Relaxed structures from a DFT study of these cases:
- W on Ga's site with added H near the interface of amorphous HfO2 on amorphous InGaZnO4
- W on Ga's site near the interface of amorphous HfO2 on amorphous InGaZnO4

They can include metastable forms and reference structures, such as a clean host or a free molecule. Learned potentials proposed many of the starting structures, and made any amorphous part.

A periodic cell (Ga19HHf40In20O160WZn20, charge +3, net moment 1 μB), relaxed in r2SCAN:
261
Lattice="11 0 0 0 11 0 0 0 26.3517" pbc="T T T"
O 7.918 1.057 0.062
O 6.062 8.409 0.125
In 1.726 9.308 0.286
O 4.428 5.714 0.437
O 5.189 0.122 0.514
Ga 0.841 4.345 0.74
O 3.453 8.263 0.684
O 10.335 5.58 0.842
In 9.57 2.136 0.933
Zn 5.229 2.072 1.035
O 0.199 7.944 1.153
O 7.63 9.79 1.532
Zn 6.958 7.487 1.612
O 7.174 5.428 1.666
In 4.86 9.572 1.846
In 1.882 1.049 1.93
In 9.69 9.549 1.887
O 0.747 10.284 1.892
O 0.734 2.842 2.001
O 1.82 5.373 2.02
Zn 7.26 0.608 2.062
O 3.645 2.182 2.231
Ga 8.99 5.509 2.205
In 3.634 6.593 2.187
O 8.761 7.45 2.322
O 6.612 2.43 2.393
Ga 0.662 6.8 2.537
O 9.219 3.669 2.644
O 9.262 0.846 2.651
O 5.335 7.739 2.805
O 3.216 10.454 2.849
Zn 6.187 4.236 2.903
Zn 2.954 3.797 2.955
O 2.017 7.835 3.176
O 5.846 10.863 3.414
O 4.513 4.918 3.516
O 10.441 5.937 3.647
Ga 1.652 9.629 3.604
Zn 4.238 0.954 3.717
Zn 8.138 2.46 3.836
In 0.094 3.864 3.794
O 10.291 9.282 3.961
O 1.234 0.608 4.108
In 9.064 7.602 4.526
In 10.185 0.378 4.573
O 1.979 3.99 4.643
O 7.603 5.984 4.574
In 5.734 7.129 4.76
Ga 6.813 10.358 4.862
O 6.788 3.282 5.04
O 7.222 8.623 5.033
O 3.642 6.776 5.084
O 8.143 0.683 5.19
O 10.195 2.627 5.181
O 3.732 1.756 5.409
O 2.064 9.438 5.495
In 3.62 4.756 5.644
Ga 7.232 4.809 5.939
Zn 5.455 2.171 5.989
In 2.013 0.648 6.094
Ga 2.968 8.004 6.208
O 5.954 0.104 6.354
O 5.591 5.548 6.433
O 9.915 7.528 6.47
O 10.965 10.776 6.483
Zn 0.358 8.831 6.71
O 4.701 8.507 6.804
Ga 10.648 3.061 6.907
Ga 7.757 1.02 7.019
O 0.097 4.764 7.407
O 8.314 4.954 7.437
O 1.786 7.453 7.494
Ga 4.827 10.191 7.478
O 1.012 1.948 7.614
Ga 9.793 6.092 7.553
O 9.188 2.206 7.739
O 6.488 2.299 7.653
O 3.187 4.332 7.731
Zn 5.579 7.019 7.741
O 3.127 10.857 7.807
O 8.454 10.593 7.949
Zn 1.719 5.642 8.153
In 10.376 0.423 8.391
O 7.149 7.431 8.77
O 0.59 9.585 8.848
Zn 2.203 2.683 8.891
In 7.83 3.475 8.924
O 5.681 10.514 9.106
Zn 5.516 1.501 9.241
Ga 4.259 4.551 9.335
O 4.513 6.445 9.274
O 10.303 6.622 9.316
In 7.662 9.309 9.338
Ga 2.346 10.035 9.287
O 4.02 2.642 9.662
O 6.11 4.527 10.017
Ga 10.915 8.287 9.984
O 3.65 8.881 9.952
O 2.407 5.402 10.147
O 10.003 0.936 10.336
O 7.03 2.031 10.288
Ga 3.183 7.124 10.539
O 8.987 3.981 10.611
In 6.349 6.6 10.559
O 2.274 0.132 10.742
O 9.345 8.937 10.658
O 1.494 2.71 10.771
Ga 9.643 5.688 10.792
Ga 4.985 9.919 10.804
O 1.385 7.926 11.081
In 8.161 0.578 11.243
O 6.297 8.713 11.332
Zn 0.611 0.897 11.357
Ga 1.705 4.338 11.619
O 8.201 6.463 11.64
In 3.452 1.796 11.661
Zn 6.692 3.389 11.689
O 5.052 0.427 11.801
O 0.025 5.17 11.9
H 2.684 10.085 11.9
O 4.533 6.755 11.951
O 3.488 3.929 12.182
In 9.717 3.227 12.49
In 8.589 8.427 12.576
O 2.948 9.409 12.607
O 0.249 9.884 12.72
O 7.857 2.12 12.811
O 10.754 1.536 13.005
Ga 4.405 5.235 13.012
O 8.216 10.473 13.017
W 1.252 8.418 13.065
O 6.181 4.545 13.174
Zn 5.532 8.134 13.189
O 2.06 6.668 13.29
O 10.578 7.507 13.316
O 2.641 1.093 13.467
O 1.124 3.834 13.628
Zn 7.698 5.835 13.775
O 9.313 4.689 13.924
O 7.238 7.667 13.924
Zn 9.979 10.92 13.879
Hf 0.338 5.659 14.113
Zn 3.533 10.44 14.247
Hf 7.08 1.108 14.496
Hf 1.242 2.009 14.532
O 5.249 2.151 14.727
O 4.4 5.537 14.837
O 4.532 8.618 14.764
O 1.716 8.698 14.843
O 8.559 0.119 15.437
O 0.395 0.213 15.448
Hf 5.814 4.01 15.362
O 10.397 2.599 15.541
O 7.624 2.768 15.556
Hf 3.317 7.15 15.616
O 5.804 10.876 15.606
O 1.715 5.851 15.715
O 10.217 5.973 15.814
O 7.263 5.355 15.877
O 2.456 2.522 16.027
Hf 9.199 4.196 16.048
O 3.134 10.778 16.117
Hf 4.396 1.366 16.532
Hf 9.776 1.029 16.641
Hf 5.769 9.091 16.641
Hf 1.255 9.808 16.807
O 4.846 3.515 16.98
O 7.446 8.147 17.011
O 4.675 7.438 17.131
O 10.695 8.267 17.121
O 2.236 7.934 17.245
O 0.107 4.207 17.396
Hf 0.563 6.405 17.357
Hf 1.993 3.424 17.767
O 8.659 4.703 17.892
Hf 7.22 6.084 17.881
O 10.591 10.669 17.87
O 5.79 1.278 18.015
Hf 9.065 8.843 18.205
O 9.337 2.049 18.286
O 3.423 2.066 18.415
O 2.233 10.31 18.437
O 2.192 5.313 18.506
O 5.21 9.657 18.51
O 8.065 10.576 18.513
O 6.009 5.008 18.884
O 0.977 2.239 18.977
Hf 3.439 8.476 18.987
Hf 5.303 3.106 19.078
Hf 10.137 3.774 19.243
O 8.311 7.196 19.184
O 10.707 6.048 19.258
Hf 9.713 0.483 19.731
O 1.527 7.96 19.746
Hf 6.348 0.194 19.771
Hf 2.605 0.788 19.838
O 9.944 9.194 19.999
O 6.908 2.421 20.127
O 3.915 6.96 20.215
O 8.729 4.679 20.402
Hf 1.564 5.978 20.363
O 4.637 1.211 20.454
O 3.225 9.852 20.614
O 0.599 0.213 20.695
O 4.355 3.847 20.737
O 9.768 2.27 20.786
O 0.556 4.188 20.788
Hf 9.334 6.527 20.916
O 8.129 0.173 20.967
Hf 0.684 9.183 21.172
O 6.025 9.83 21.433
O 2.373 2.043 21.476
Hf 7.658 3.503 21.678
Hf 4.555 5.675 21.737
O 0.154 7.062 21.752
O 8.044 7.773 21.845
Hf 0.474 2.374 21.89
O 6.529 5.226 22.058
O 2.475 5.868 22.143
Hf 4.225 2.343 22.347
Hf 4.206 9.344 22.369
Hf 7.949 9.72 22.397
O 2.116 8.717 22.617
O 10.114 9.537 22.616
O 8.93 5.493 22.786
O 4.089 0.27 22.907
O 6.245 2.462 22.875
O 5.026 7.408 22.936
O 4.154 4.265 23.235
O 8.796 2.84 23.255
O 0.61 0.855 23.471
Hf 7.26 6.679 23.476
Hf 1.523 6.998 23.518
O 0.47 3.444 23.57
O 8.523 0.071 24.023
O 7.197 8.726 24.075
O 3.302 2.139 24.356
Hf 9.697 4.406 24.367
Hf 10.422 10.446 24.423
O 6.139 0.33 24.603
Hf 7.378 1.982 24.565
O 0.076 6.037 24.594
O 4.005 9.302 24.556
O 2.96 6.375 24.748
O 5.875 5.867 24.803
O 0.621 8.643 24.924
Hf 4.15 0.29 24.971
Hf 1.218 2.064 25.024
Hf 3.973 4.346 25.221
O 8.497 6.355 25.159
Hf 4.601 7.441 25.33
O 8.199 3.636 25.566
O 5.545 3.107 25.774
Hf 7.287 10.015 25.784
O 10.726 3.312 25.938
Hf 10.136 7.271 25.874
O 9.291 9.239 25.904
O 10.827 0.783 25.96
O 2.242 3.712 26.048
O 2.392 0.385 26.163
Zn 6.796 4.83 26.218

A periodic cell (Ga19HHf40In20O160WZn20, charge +3, net moment 1 μB), relaxed in r2SCAN:
261
Lattice="11 0 0 0 11 0 0 0 26.3517" pbc="T T T"
O 7.929 1.069 0.066
O 6.081 8.421 0.107
In 1.741 9.319 0.273
O 4.444 5.729 0.436
O 5.215 0.12 0.511
Ga 0.851 4.349 0.734
O 3.471 8.28 0.681
O 10.352 5.589 0.846
In 9.585 2.138 0.943
Zn 5.254 2.067 1.02
O 0.218 7.955 1.135
O 7.655 9.789 1.524
O 7.208 5.445 1.629
Zn 6.998 7.51 1.583
In 4.875 9.578 1.848
In 1.905 1.049 1.937
In 9.713 9.549 1.88
O 0.763 10.293 1.883
O 0.75 2.844 2.001
O 1.85 5.382 1.988
Zn 7.277 0.601 2.067
O 3.672 2.176 2.214
Ga 9.009 5.507 2.219
In 3.655 6.611 2.192
O 8.794 7.454 2.309
O 6.617 2.421 2.41
Ga 0.681 6.794 2.506
O 9.258 0.856 2.676
O 9.23 3.666 2.657
Zn 6.198 4.244 2.792
O 5.38 7.741 2.779
Zn 2.958 3.802 2.893
O 3.237 10.458 2.855
O 2.031 7.835 3.149
O 5.881 10.85 3.426
O 4.55 4.896 3.463
O 10.478 5.932 3.635
Ga 1.662 9.622 3.594
Zn 4.285 0.967 3.71
In 0.113 3.852 3.809
Zn 8.139 2.456 3.855
O 10.336 9.272 3.947
O 1.25 0.6 4.108
O 7.685 5.932 4.519
In 9.117 7.587 4.508
In 10.2 0.369 4.579
O 2.016 4.002 4.593
In 5.81 7.115 4.721
Ga 6.848 10.339 4.874
O 3.707 6.788 4.998
O 7.279 8.602 5.024
O 6.833 3.195 5.131
O 10.224 2.599 5.19
O 8.186 0.621 5.265
O 3.768 1.744 5.399
In 3.701 4.754 5.546
O 2.078 9.402 5.476
Ga 7.293 4.776 5.901
In 2.05 0.632 6.075
Zn 5.449 2.147 6.093
Ga 3.025 7.977 6.165
O 5.678 5.582 6.349
O 5.994 0.06 6.38
O 9.946 7.485 6.456
O 10.969 10.73 6.468
Zn 0.41 8.777 6.656
O 4.749 8.471 6.796
Ga 10.672 2.989 6.928
Ga 7.733 0.958 7.086
O 0.124 4.709 7.349
O 8.339 4.894 7.431
O 1.841 7.371 7.429
Ga 9.818 6.023 7.504
Ga 4.877 10.144 7.505
O 1.038 1.886 7.631
O 3.345 4.361 7.581
Zn 5.629 6.977 7.709
O 3.165 10.787 7.726
O 9.201 2.147 7.764
O 6.46 2.216 7.764
Zn 1.799 5.516 7.988
O 8.414 10.582 8.128
In 10.395 0.34 8.374
O 7.176 7.353 8.789
O 0.602 9.49 8.766
In 7.835 3.421 8.933
O 5.708 10.451 9.149
Zn 2.139 2.199 9.152
Ga 4.257 4.486 9.236
O 4.561 6.396 9.233
Ga 2.333 10.009 9.208
O 10.262 6.533 9.274
In 7.607 9.224 9.407
Zn 5.508 1.442 9.459
O 3.992 2.655 9.713
Ga 10.931 8.169 9.865
O 3.621 8.87 9.881
O 6.129 4.455 10.012
O 2.444 5.349 10.036
O 2.249 0.445 10.31
O 10.143 0.8 10.333
O 7.136 1.947 10.343
Ga 3.196 7.088 10.405
In 6.328 6.542 10.563
O 9.402 8.912 10.618
O 8.978 3.921 10.675
Ga 9.615 5.64 10.769
Ga 4.853 9.911 10.842
O 1.403 2.75 10.932
O 1.406 7.818 10.946
O 6.282 8.769 11.263
In 8.414 0.756 11.392
Zn 0.712 0.862 11.476
Ga 1.696 4.445 11.529
O 4.995 0.529 11.648
O 8.19 6.446 11.602
Zn 6.762 3.421 11.711
H 10.643 9.763 11.721
In 3.406 1.87 11.759
O 0.029 5.228 11.893
O 4.545 6.769 11.891
O 3.356 3.983 12.311
O 0.28 9.984 12.434
O 3.074 9.318 12.54
In 9.838 3.331 12.6
In 8.711 8.313 12.6
O 7.853 2.179 12.909
W 1.547 8.398 12.898
O 8.339 10.369 12.884
O 10.623 1.497 13.011
Ga 4.341 5.31 13.028
O 6.115 4.569 13.185
Zn 5.55 8.183 13.166
O 2.132 6.608 13.308
O 10.669 7.599 13.272
O 2.466 1.037 13.426
O 0.86 3.834 13.764
Zn 7.602 5.836 13.835
O 7.243 7.685 13.888
Zn 9.97 10.837 13.924
O 9.247 4.772 13.959
Hf 0.31 5.782 14.139
Zn 3.369 10.375 14.249
Hf 7.007 1.245 14.573
Hf 1.113 1.998 14.58
O 5.156 2.24 14.746
O 4.598 8.665 14.771
O 4.382 5.632 14.852
O 1.811 8.717 14.861
O 8.455 0.12 15.378
O 0.283 0.164 15.423
Hf 5.709 4.099 15.417
O 10.27 2.528 15.595
Hf 3.252 7.25 15.61
O 7.531 2.834 15.65
O 1.694 5.891 15.729
O 5.754 10.97 15.662
O 10.188 6.02 15.841
O 7.211 5.396 15.906
O 2.38 2.507 16.015
Hf 9.198 4.214 16.058
O 3.076 10.823 16.106
Hf 4.336 1.392 16.539
Hf 5.772 9.15 16.639
Hf 9.635 0.962 16.694
Hf 1.243 9.804 16.782
O 4.692 3.582 17.004
O 7.428 8.165 17.032
O 10.661 8.288 17.126
O 4.597 7.582 17.169
O 2.178 7.937 17.279
O 0.105 4.218 17.37
Hf 0.547 6.427 17.371
Hf 1.998 3.451 17.762
O 8.669 4.725 17.896
Hf 7.242 6.11 17.899
O 10.622 10.701 17.88
O 5.781 1.358 18.007
Hf 9.065 8.864 18.219
O 9.337 2.073 18.313
O 3.391 2.05 18.412
O 2.241 10.313 18.427
O 8.114 10.656 18.411
O 2.181 5.326 18.522
O 5.23 9.736 18.52
O 5.996 5.032 18.852
O 0.971 2.319 19.019
Hf 3.441 8.501 18.97
Hf 5.279 3.141 19.081
Hf 10.159 3.788 19.246
O 8.323 7.224 19.207
O 10.708 6.058 19.268
Hf 6.332 0.24 19.747
Hf 9.735 0.509 19.741
Hf 2.603 0.787 19.847
O 1.533 7.978 19.762
O 9.944 9.241 19.998
O 6.894 2.462 20.127
O 3.926 6.992 20.22
O 8.732 4.69 20.397
Hf 1.568 6 20.374
O 4.641 1.234 20.451
O 3.228 9.878 20.617
O 0.616 0.235 20.695
O 4.341 3.875 20.739
O 9.774 2.286 20.804
O 0.539 4.23 20.831
O 8.119 0.177 20.92
Hf 9.344 6.528 20.929
Hf 0.693 9.201 21.177
O 6.027 9.855 21.428
O 2.385 2.059 21.482
Hf 7.662 3.524 21.677
Hf 4.556 5.704 21.739
O 0.156 7.088 21.761
O 8.055 7.79 21.844
Hf 0.488 2.403 21.892
O 6.533 5.25 22.047
O 2.482 5.893 22.15
Hf 4.23 2.365 22.352
Hf 4.215 9.363 22.363
Hf 7.948 9.739 22.381
O 2.122 8.739 22.62
O 10.117 9.563 22.607
O 8.931 5.505 22.79
O 4.099 0.287 22.906
O 6.253 2.482 22.877
O 5.036 7.429 22.937
O 4.161 4.284 23.239
O 8.805 2.856 23.253
O 0.619 0.87 23.473
Hf 7.264 6.701 23.471
Hf 1.528 7.021 23.525
O 0.485 3.458 23.583
O 8.528 0.093 24.012
O 7.207 8.749 24.062
O 3.315 2.151 24.357
Hf 9.711 4.409 24.364
Hf 10.425 10.461 24.417
O 6.149 0.347 24.601
Hf 7.389 1.996 24.562
O 0.078 6.051 24.59
O 4.01 9.317 24.552
O 5.876 5.881 24.789
O 2.963 6.393 24.754
O 0.627 8.655 24.916
Hf 4.162 0.302 24.966
Hf 1.231 2.068 25.029
Hf 3.987 4.36 25.225
O 8.494 6.37 25.163
Hf 4.607 7.457 25.328
O 8.218 3.643 25.566
O 5.563 3.121 25.773
Hf 7.297 10.029 25.777
O 10.734 3.315 25.941
Hf 10.139 7.281 25.871
O 9.3 9.249 25.891
O 10.837 0.787 25.963
O 2.256 3.717 26.048
O 2.407 0.396 26.161
Zn 6.831 4.864 26.18

A periodic cell (Ga19HHf40In20O160WZn20, charge +2), relaxed in r2SCAN:
261
Lattice="11 0 0 0 11 0 0 0 26.3517" pbc="T T T"
O 7.916 1.045 0.057
O 6.081 8.393 0.109
In 1.746 9.289 0.275
O 4.442 5.708 0.442
O 5.194 0.111 0.498
Ga 0.859 4.341 0.736
O 3.476 8.253 0.684
In 9.565 2.148 0.928
O 10.342 5.569 0.852
Zn 5.249 2.06 1.032
O 0.225 7.935 1.127
O 7.629 9.782 1.523
Zn 7 7.513 1.615
O 7.2 5.437 1.679
In 4.871 9.573 1.843
In 1.885 1.044 1.921
In 9.704 9.572 1.872
O 0.761 10.279 1.86
O 0.753 2.851 2.004
O 1.85 5.379 1.987
Zn 7.285 0.607 2.059
O 3.658 2.168 2.205
Ga 9.009 5.513 2.239
In 3.664 6.596 2.219
O 8.81 7.469 2.301
O 6.639 2.436 2.379
Ga 0.683 6.787 2.506
O 9.298 0.807 2.611
O 9.233 3.661 2.675
O 5.381 7.752 2.793
O 3.217 10.445 2.835
Zn 2.957 3.778 2.928
Zn 6.212 4.246 2.914
O 2.02 7.838 3.146
O 5.856 10.875 3.396
O 4.516 4.901 3.477
O 10.471 5.937 3.637
Ga 1.632 9.625 3.588
Zn 4.234 0.939 3.708
In 0.12 3.862 3.816
Zn 8.119 2.487 3.852
O 10.352 9.305 3.942
O 1.238 0.632 4.079
O 7.678 6.033 4.542
In 9.135 7.631 4.522
In 10.197 0.403 4.574
O 2.014 4.035 4.615
In 5.81 7.237 4.772
Ga 6.847 10.423 4.848
O 6.757 3.374 5.017
O 3.7 6.851 4.979
O 7.311 8.701 4.989
O 8.148 0.787 5.142
O 10.256 2.622 5.215
O 3.74 1.749 5.381
O 2.066 9.45 5.456
In 3.685 4.842 5.567
Ga 7.272 4.884 5.923
Zn 5.437 2.232 5.988
In 2.009 0.677 6.072
Ga 3.008 8.034 6.148
O 5.977 0.161 6.324
O 5.669 5.704 6.383
O 9.965 7.537 6.465
O 10.994 10.793 6.476
O 4.748 8.559 6.73
Zn 0.405 8.842 6.722
Ga 7.766 1.074 7.008
Ga 10.681 3.061 6.951
O 0.134 4.78 7.361
O 8.336 4.994 7.436
O 1.848 7.456 7.44
Ga 4.84 10.241 7.433
O 6.487 2.353 7.631
O 3.328 4.457 7.598
Ga 9.837 6.103 7.553
O 1.025 1.936 7.661
O 3.108 10.826 7.722
O 9.188 2.24 7.759
Zn 5.618 7.11 7.755
O 8.481 10.581 7.793
Zn 1.786 5.613 8.053
In 10.358 0.408 8.395
O 7.149 7.57 8.813
O 0.601 9.543 8.844
In 7.818 3.528 8.934
O 5.585 10.62 9.082
Zn 5.469 1.59 9.226
Zn 2.099 2.277 9.176
Ga 2.363 10.037 9.232
Ga 4.233 4.59 9.26
O 4.514 6.517 9.252
O 10.338 6.593 9.318
In 7.729 9.452 9.385
O 3.951 2.704 9.685
O 6.085 4.582 9.976
Ga 10.963 8.245 10.005
O 3.633 8.938 10.005
O 2.436 5.401 10.089
O 10.009 0.933 10.344
O 6.981 2.115 10.285
O 2.244 0.373 10.469
In 6.332 6.646 10.542
Ga 3.2 7.144 10.529
O 9.044 3.996 10.594
O 9.42 8.838 10.727
Ga 9.647 5.714 10.815
Ga 5.033 9.968 10.792
O 1.382 2.724 10.943
O 1.423 7.886 11.122
In 8.083 0.538 11.176
Zn 0.577 0.773 11.431
O 6.22 8.695 11.442
Ga 1.698 4.405 11.557
In 3.437 1.833 11.742
Zn 6.645 3.395 11.697
O 8.168 6.434 11.656
O 5.003 0.44 11.857
O 0.058 5.247 11.927
O 4.501 6.726 11.945
H 2.799 9.996 11.974
O 3.406 3.943 12.258
In 9.71 3.178 12.447
In 8.456 8.448 12.547
O 3.017 9.35 12.668
O 0.369 9.934 12.659
O 7.831 2.094 12.787
Ga 4.366 5.247 13.035
O 10.71 1.503 13.051
W 1.222 8.388 13.095
O 8.225 10.483 13.064
O 6.138 4.527 13.183
Zn 5.458 8.117 13.211
O 2.09 6.663 13.349
O 10.579 7.547 13.364
O 2.573 1.044 13.474
O 1.039 3.807 13.723
Zn 7.69 5.813 13.739
O 9.297 4.654 13.903
O 7.188 7.631 13.943
Zn 9.968 10.864 13.878
Hf 0.333 5.631 14.127
Zn 3.532 10.432 14.277
Hf 7.061 1.073 14.465
Hf 1.183 1.98 14.554
O 5.22 2.129 14.717
O 4.516 8.583 14.818
O 4.389 5.528 14.867
O 1.696 8.693 14.868
Hf 5.797 3.985 15.353
O 8.464 0.086 15.499
O 0.321 0.156 15.454
O 7.595 2.75 15.532
O 10.349 2.544 15.591
Hf 3.286 7.127 15.636
O 5.74 10.852 15.586
O 1.697 5.816 15.742
O 10.195 5.942 15.815
O 7.244 5.327 15.884
O 2.43 2.488 16.037
Hf 9.17 4.163 16.026
O 3.087 10.772 16.134
Hf 4.376 1.348 16.526
Hf 5.752 9.068 16.639
Hf 9.712 0.976 16.667
Hf 1.229 9.785 16.815
O 4.824 3.489 16.978
O 7.425 8.117 17.026
O 10.663 8.237 17.126
O 4.634 7.442 17.176
O 2.198 7.907 17.261
O 0.098 4.182 17.406
Hf 0.535 6.376 17.362
Hf 1.981 3.402 17.77
O 8.653 4.665 17.886
Hf 7.219 6.051 17.879
O 10.574 10.638 17.893
O 5.78 1.26 18.01
Hf 9.047 8.816 18.218
O 9.319 2.013 18.32
O 3.409 2.042 18.422
O 2.215 10.28 18.45
O 2.186 5.288 18.517
O 5.199 9.652 18.511
O 8.056 10.555 18.521
O 5.997 4.983 18.879
O 0.965 2.225 18.996
Hf 3.435 8.45 18.977
Hf 5.291 3.082 19.073
Hf 10.128 3.744 19.243
O 8.306 7.164 19.19
O 10.7 6.027 19.268
Hf 9.707 0.459 19.75
Hf 6.337 0.173 19.767
Hf 2.599 0.761 19.842
O 1.526 7.935 19.759
O 9.933 9.163 20.013
O 6.899 2.402 20.124
O 3.92 6.948 20.223
O 8.724 4.656 20.404
Hf 1.559 5.955 20.368
O 4.632 1.192 20.454
O 3.224 9.832 20.617
O 0.595 0.19 20.703
O 4.35 3.829 20.738
O 9.756 2.249 20.81
O 0.545 4.172 20.797
Hf 9.333 6.504 20.921
O 8.116 0.16 20.974
Hf 0.683 9.159 21.176
O 6.023 9.806 21.429
O 2.373 2.024 21.476
Hf 7.655 3.475 21.675
Hf 4.556 5.657 21.735
O 0.152 7.043 21.762
O 8.042 7.754 21.844
Hf 0.475 2.359 21.889
O 6.532 5.204 22.055
O 2.476 5.849 22.145
Hf 4.223 2.326 22.345
Hf 4.208 9.32 22.364
Hf 7.951 9.702 22.399
O 2.117 8.696 22.619
O 10.112 9.522 22.618
O 8.935 5.483 22.791
O 4.088 0.247 22.9
O 6.239 2.443 22.87
O 5.037 7.386 22.934
O 4.158 4.251 23.239
O 8.774 2.839 23.278
O 0.614 0.841 23.469
Hf 7.26 6.662 23.473
Hf 1.525 6.98 23.523
O 0.463 3.43 23.569
O 8.523 0.053 24.023
O 7.204 8.707 24.072
O 3.308 2.119 24.347
Hf 9.696 4.395 24.378
Hf 10.422 10.437 24.424
O 6.14 0.316 24.591
Hf 7.356 1.985 24.582
O 0.077 6.024 24.603
O 4.006 9.281 24.553
O 2.967 6.36 24.749
O 5.879 5.842 24.803
O 0.622 8.63 24.916
Hf 4.15 0.272 24.962
Hf 1.224 2.052 25.022
Hf 3.993 4.339 25.225
O 8.494 6.33 25.165
Hf 4.61 7.426 25.342
O 8.219 3.618 25.607
O 5.569 3.086 25.757
Hf 7.29 10.007 25.777
O 10.742 3.309 25.939
Hf 10.135 7.262 25.881
O 9.296 9.23 25.902
O 10.822 0.783 25.952
O 2.258 3.698 26.039
O 2.392 0.373 26.145
Zn 6.829 4.848 26.228
